cubic SiC [F-43m, No. 216], N solute atom at an C lattice site, coherent TB on (111),, rotation twin, q = +1 | HSE06 on r²SCAN geometries (remark: not checked against measurements) | segregation energy (on the site nearest the fault plane, negative if bound, from the side of the polar fault on which the guest's energy is lower): 0.037 eV | segregation energy (on the lowest site near the fault, negative if bound, from the side of the polar fault on which the guest's energy is lower): 0.009 eV
cubic Si [Fd-3m, No. 227], substitutional C on the Si site at the 90° Shockley partial dislocation, Burgers vector 1/6⟨112⟩, line along ⟨110⟩, glide plane (111), core structure: glide set, with the single-period reconstruction, one defect per 15.4 Å of line | HSE06 on r²SCAN geometries (remark: the same calculation in r2SCAN missed its lab check) | binding energy to the dislocation (positive if they attract, charge 0): 0.97 eV